Calculated properties

[optB88-vdW] W3MoSe4Te4 (P3m1, #156), neutral W-on-Te antisite (site 2 of 4), 36-atom supercell: maximum local spin moment = 0.001 μB
[PW91] Rb2B2SeS5 (P21, #4) (remark: doubtful: it includes the strain energy of another functional's geometry): ΔEf = -0.72 eV atom⁻¹
[DFT (LDA)] PbSiC2 (P3m1), (11-20) surface, 3.4 Å film: calculated band gap = 0.59 eV
[GFN1-xTB (tight binding)] columbium (Im-3m, #229), neutral Nb self-interstitial, 32-atom simulation cell, with respect to the elemental phases: ΔEf = 4.44 eV
[DFT-PBEsol] Zr2CN (P4/mmm, #123): DOS near EF (about ±0.4 eV) = 0.249 states/eV per atom, arithmetic mean of the Voigt and Reuss shear moduli = 184.2 GPa, VRH Young's modulus = 445.1 GPa, ΔH_mix relative to ZrN (Fm-3m) and ZrC (Fm-3m) = -45.50 meV per atom, Voigt-Reuss-Hill Poisson ratio ν_VRH = 0.208, longitudinal wave speed cL in a polycrystal = 8.414 km/s
[GFN1-xTB (tight binding)] CSi3 (Cm): V/N = 16.4 Å³/atom
[DFT-r2SCAN] InAl3N4 (P3m1), neutral N vacancy (site 3 of 4), 32-atom cell (remark: doubtful): total magnetic moment per cell = 0.500 μB, maximum local spin moment = 0.015 μB
[DFT-PBE] zirconium silicon sulfide (100) (P4/nmm, #129), 16.0 Å thick: work function φ = 4.55 eV
[PET-OMAD-S (machine-learned potential)] C15 HfW2 (Fd-3m, #227), substitutional vanadium impurity at the Hf site, site fraction 1/8: energy of substitution = 1.70 eV
[DFT-r2SCAN] MgZnSe2 (P3m1), As substituting for Se (next to 1 Mg and 3 Zn), under -0.8% of biaxial strain in the (0001) plane, 1 in 18: calculated maximum bandgap in the neighbourhood of the Fermi energy = 2.084 eV, calculated energy of the lowest unoccupied state relative to the highest occupied state = 0.000 eV
[optB86b-vdW] Si4C3Ge (Amm2, #38), neutral interstitial Cu atom, 32-atom supercell: DOS near EF (about ±0.4 eV) = 0.144 states/eV per atom
[DFT-PBE] InGaN2 (010) (Pmc21, #26), 11.8 Å thick: conduction band minimum below the vacuum level = 4.62 eV
[PBE+D3] corundum-type diindium trioxide (R-3c, #167), neutral O monovacancy, oxygen-rich, 30 atoms/cell (remark: doubtful: it includes the strain energy of another functional's geometry): ΔEf = 3.57 eV
[DFT-PBE] rock-salt chromium(II) telluride: a-axis length = 5.734 Å, calculated density = 6.329 g/cm3, average distance from each atom to its closest neighbor = 2.867 Å, min. internuclear distance = 2.867 Å
[DFT-PBE] Si2GeSn (11-20) (P3m1, #156), 8.2-Å-thick slab passivated with hydrogen: valence band maximum below the vacuum level = 4.77 eV
[rev-vdW-DF2] W2MoS4Se2 (Cm): direction-averaged hole mass mh (harmonic mean) = 0.682 m0